DFT results

- FeBrCl (space group Cmc21, no. 36): r²SCAN+U+rVV10 atomic volume 23.6 Å3/atom
- BiTeO4F (space group C2/m, no. 12): r²SCAN Te 5p electron count per atom (filled states) 1.4, occupied Te 5p band center relative to the valence band maximum -4.50 eV, O 2p electron count per atom (filled states) 5.0, occupied O 2p band center relative to the valence band maximum -2.28 eV, F 2p electron count per atom (filled states) 5.6, occupied F 2p band center relative to the valence band maximum -2.77 eV
- KAu4Sn2 (space group I-4c2): r²SCAN average net Bader charge per K atom 0.79 e, average net Bader charge per Au atom -0.53 e, average net Bader charge per Sn atom 0.66 e
- Sr6P3O (space group Cmc21, no. 36): HSE06 calculated energy gap 0.00 eV
- ScIr3B (space group Pm-3m, no. 221): r²SCAN real part of the relative permittivity at 633 nm 14, imaginary part of the dielectric constant at a wavelength of 633 nm 12
- TmTe2 (space group P4/nmm): r²SCAN+rVV10 heat of formation -1.29 eV per atom
- YAc3P2N6 (space group P-3m1, no. 164): r²SCAN shifted to the HSE06 gap refractive index for 589 nm light polarised normal to the c axis 2.78, refractive index n in the crystallographic c direction at λ = 589 nm 2.82
- Zr2CuAl8 (space group P4/mmm): r²SCAN reflectivity for light of wavelength 450 nm 53 %, reflectivity for light of wavelength 550 nm 50 %, reflectivity for light of wavelength 633 nm 55 %, reflectivity for light of wavelength 650 nm 56 %
- FeGeP6 (space group C2/m, no. 12): r²SCAN Fe 3d electron count per atom (filled states) 7.1, band center ε_3d − EF of occupied Fe states -2.25 eV, Ge 4s electron count per atom (filled states) 1.3, band center ε_4s − EF of occupied Ge states -9.90 eV, Ge 4p electron count per atom (filled states) 2.5, band center ε_4p − EF of occupied Ge states -5.95 eV
- Fe3Rh2Ir6 (space group P-1, no. 2): r²SCAN average net Bader charge per Fe atom 0.77 e, average net Bader charge per Rh atom -0.12 e, average net Bader charge per Ir atom -0.35 e
- CoFeTi4S8 (space group P-1): r²SCAN Vzz at the Co nucleus 2.31 ×10²¹ V/m², asymmetry parameter η of the Co EFG tensor 0.80, magnitude of CQ(Co) 23.4 MHz, highest zero-field quadrupole resonance frequency of the Co nuclei 4.68 MHz, Vzz at the Fe nucleus 11.4 ×10²¹ V/m², asymmetry parameter η of the Fe EFG tensor 0.56
- K3AuPb4 (space group Pmmn, no. 59): r²SCAN average Bader volume of K 25.8 Å^3, average Bader volume of Au 35.1 Å^3, average Bader volume of Pb 48.0 Å^3
- KLi2TlF6 (space group R3, no. 146): r²SCAN calculated energy gap 3.59 eV
- HfTiCSb (space group P63mc, no. 186): r²SCAN volume-specific absorption cross-section σ_abs/V of a small sphere in H₂O (400–700 nm) 17 μm²/μm³, volume-specific absorption cross-section σ_abs/V of a small sphere in H₂O (700–1350 nm) 5.7 μm²/μm³
- Y2AuZn (space group P4/mmm): r²SCAN atomic volume 22.8 Å3/atom
- K3Y2CrSe6 (space group C2/m, no. 12): r²SCAN+rVV10 T_Curie 7.3 K, mean-field ordering temperature 15 K, Weiss temperature 15 K, energy span of the magnon dispersion 3.9 meV
- TlZnBe3F9 (space group P-6c2): r²SCAN heat of formation -3.10 eV per atom
- Ce3CI5 (space group P-1, no. 2): r²SCAN+U heat of formation -1.52 eV per atom
- C28H28CuN2O8 (space group P-1): r²SCAN+rVV10 electron DOS effective mass 12 m0, conduction band effective density of states Nc at room temperature 1e+21 per cm³, separation between the lowest conduction band and the next one of the same spin 1.13 eV, spin splitting between the conduction band edges 1.11 eV, hole eff. mass 4.0 m0, density-of-states mass md* for holes 5.9 m0
- Sr(BF4)(PF6) (space group P-62m, no. 189): r²SCAN heat of formation -3.30 eV per atom
- Rb3La2YS6 (space group C2/m, no. 12): r²SCAN+rVV10 heat of formation -2.18 eV per atom
- TaVMo2B4 (space group Amm2, no. 38): r²SCAN partial DOS of Ta 5d states at EF per eV and Ta atom 0.47, partial DOS of V 3d states at EF per eV and V atom 1.28, partial DOS of Mo 4d states at EF per eV and Mo atom 0.66, partial DOS of B 2p states at EF per eV and B atom 0.092
- LiBa2CoH6 (space group P-3m1, no. 164): r²SCAN shifted to the HSE06 gap static index of refraction (electronic only) 2.41, clamped-ion dielectric permittivity ε(∞) 5.81, n at 589 nm 2.79, zero-frequency electronic birefringence Δn(0) 0.060, optical anisotropy Δn (589 nm) 0.107, E_onset (direct absorption, α = 1/μm) 1.85 eV
- CaMo2O4 (space group Pnma, no. 62): r²SCAN+U magnetic moment 0.00 μB/atom
- Sr2RhAu (space group Amm2, no. 38): r²SCAN volume-specific absorption cross-section σ_abs/V of a small sphere in H₂O (400–700 nm) 21 μm²/μm³, volume-specific absorption cross-section σ_abs/V of a small sphere in H₂O (700–1350 nm) 6.2 μm²/μm³
- SrAg3Ti4O12 (space group Im-3, no. 204): r²SCAN heat of formation -2.38 eV per atom
- Fe3Ni12Cu (space group P4/mmm, no. 123): r²SCAN average net Bader charge per Fe atom 0.52 e, average net Bader charge per Ni atom -0.13 e, average net Bader charge per Cu atom 0.03 e
- Nb2NiSe4S2 (space group C2/m, no. 12): r²SCAN+rVV10 volume-specific absorption cross-section σ_abs/V of a small sphere in H₂O (400–700 nm) 9.9 μm²/μm³, volume-specific absorption cross-section σ_abs/V of a small sphere in H₂O (700–1350 nm) 3.7 μm²/μm³
- La2Ni3 (space group Cmcm, no. 63): r²SCAN worst-axis ρ0λ 44.5 ×10⁻¹⁶ Ω m²
- La2NiCu3Si4 (space group P-4m2): r²SCAN dNN(Cu–Si) 2.38 Å, dNN(Ni–Si) 2.38 Å, dNN(La–Si) 3.17 Å
- AsP2BrO8 (space group C2/m, no. 12): r²SCAN shifted to the HSE06 gap E_onset (direct absorption, α = 1/μm) 3.57 eV, calculated absorption threshold measured from the band-gap energy 0.55 eV, E_onset (direct absorption, α = 10/μm) 5.43 eV, direct contribution to the absorption coefficient at 589 nm 0.00 per μm, photovoltaic efficiency limit of a 0.5 μm film from direct optical transitions 1.3 %
- Sc2WRh9 (space group P4/mmm, no. 123): r²SCAN average Bader volume of Sc 9.3 Å^3, average Bader volume of W 12.8 Å^3, average Bader volume of Rh 15.9 Å^3